Simulation summary

DD-r²SCAN run on monoclinic hafnium(IV) oxide, Al substituting for Hf next to Al substituting for Hf, spin state with total moment 1 μB for defect charge -1 and 0 μB for defect charge -2, metastable form of the defect at charge -2 (remark: one charge is never the lowest (negative U); the host also self-traps holes; such values missed their lab check) finished: vertical photoluminescence energy for hole capture at charge -2 = 0.48 eV, vertical photoionization energy for hole emission from charge state -1 = 3.82 eV
r²SCAN run on Si (elemental silicon), interstitial Ni atom next to substitutional Se, spin-polarized, total moment 0 μB at charge state +2 and 1 μB at charge state +1 (remark: such energies were too low in their lab check) finished: vertical PL energy, conduction band electron captured by the defect at q = +2 = 0.60 eV, vertical defect-to-conduction-band transition energy, initial charge +1 = 0.69 eV, vertical photoluminescence energy for hole capture at charge +1 = 0.09 eV, vertical photoionization energy for hole emission from charge state +2 = 0.18 eV
HISS run on CdTe (cadmium(II) telluride), Cu substituting for Cd, spin-polarized, total moment 1 μB at charge state 0 and 0 μB at charge state -1 (remark: such values missed their lab check) finished: vertical PL energy, conduction band electron captured by the defect at q = 0 = 1.48 eV, vertical photoionization energy for hole emission from charge state 0 = 0.36 eV
HSE run on monoclinic zirconium(IV) oxide, Tc substituting for Zr, spin-polarized, total moment 1 μB at charge state +2 and 2 μB at charge state +1 (remark: such energies were too low in their lab check) finished: vertical PL energy, conduction band electron captured by the defect at q = +2 = 3.06 eV, vertical defect-to-conduction-band transition energy, initial charge +1 = 5.03 eV
DD-r²SCAN run on 4H-carborundum, Cl substituting for C next to Be substituting for Si, h site of C, k site of Si, net magnetization 0 μB in the +1 charge state and 1 μB in the 0 charge state, +1 charge state in a metastable structure (remark: such values missed their lab check) finished: vertical PL energy, conduction band electron captured by the defect at q = +1 = 0.31 eV, vertical defect-to-conduction-band transition energy, initial charge 0 = 1.64 eV, vertical photoluminescence energy for hole capture at charge 0 = 1.86 eV, vertical photoionization energy for hole emission from charge state +1 = 3.20 eV
HSE run on HfZrO4 (hafnium zirconate) (Pc), interstitial H atom next to C substituting for O, O site, 2 Hf + 2 Zr neighbours at a mean 2.19 Å, net moment 1 μB at charge 0 and 0 μB at charge -1, metastable form at charge 0 (remark: one charge is never the lowest (negative U); the host also self-traps holes; such energies were too low in their lab check) finished: vertical photoluminescence energy for hole capture at charge -1 = 1.44 eV, vertical photoionization energy for hole emission from charge state 0 = 3.57 eV
HSE run on GaN (gallium mononitride), Ga vacancy next to Be substituting for Ga, spin state with total moment 3 μB for defect charge -1 and 2 μB for defect charge -2, metastable form of the defect at charge -2 (remark: the spin is unsure; such energies were too low in their lab check) finished: vertical PL energy, conduction band electron captured by the defect at q = -1 = 0.97 eV, vertical defect-to-conduction-band transition energy, initial charge -2 = 1.98 eV, vertical photoluminescence energy for hole capture at charge -2 = 1.24 eV, vertical photoionization energy for hole emission from charge state -1 = 2.24 eV
HSE run on beta-gallium sesquioxide, O vacancy next to Ti substituting for Ga, CN(Ga site) = 6 O at 2.00 Å on average, CN(O site) = 3 Ga at 1.87 Å on average, total moment 0 μ_B in the +1 charge state and 1 μ_B in the 0 charge state (remark: the pair isn't bound at some charges; the host also self-traps holes; such energies were too low in their lab check) finished: vertical photoluminescence energy for hole capture at charge 0 = 2.23 eV
HSE run on alpha-aluminum(III) oxide, interstitial H atom next to Hf substituting for Al, spin state with total moment 0 μB for defect charge +2 and 1 μB for defect charge +1, metastable form of the defect at charge +2 (remark: one charge is never the lowest (negative U); the pair isn't bound at some charges; such energies were too low in their lab check) finished: vertical PL energy, conduction band electron captured by the defect at q = +2 = 0.87 eV, vertical defect-to-conduction-band transition energy, initial charge +1 = 7.70 eV, vertical photoluminescence energy for hole capture at charge +1 = 0.41 eV, vertical photoionization energy for hole emission from charge state +2 = 7.25 eV
HISS run on Cu2O (red copper oxide) (Pn-3m), interstitial H atom, spin state with total moment 0 μB for defect charge +1 and 1 μB for defect charge 0, metastable form of the defect at charge +1 (remark: such values missed their lab check) finished: vertical PL energy, conduction band electron captured by the defect at q = +1 = 2.17 eV, vertical defect-to-conduction-band transition energy, initial charge 0 = 2.47 eV, vertical photoluminescence energy for hole capture at charge 0 = 0.38 eV, vertical photoionization energy for hole emission from charge state +1 = 0.69 eV
HSE run on C (Fd-3m), Si on C's site next to a vacancy of C, net spin 1 μB at charge -1 and 0 μB at charge -2 (remark: such energies were too low in their lab check) finished: vertical PL energy, conduction band electron captured by the defect at q = -1 = 2.94 eV, vertical defect-to-conduction-band transition energy, initial charge -2 = 3.10 eV, vertical photoluminescence energy for hole capture at charge -2 = 2.19 eV, vertical photoionization energy for hole emission from charge state -1 = 2.35 eV
r²SCAN run on AlN (aluminium nitride), interstitial H atom next to Sc substituting for Al, spin state with total moment 0 μB for defect charge +1 and 1 μB for defect charge 0, metastable form of the defect at charge +1 (remark: one charge is never the lowest (negative U); such energies were too low in their lab check) finished: vertical PL energy, conduction band electron captured by the defect at q = +1 = 0.26 eV, vertical photoionization energy for hole emission from charge state +1 = 4.65 eV